{"formula": "SnS-type PbSnSeTe monolayer with an upper Sn–Se sublayer and a lower Pb–Te sublayer", "case": "polar initial guess, then relaxed", "xc": "PBEsol", "remark": "not checked against measurements", "effective charge from the dipole moment per metal atom divided by its polar displacement [e]": 4.9}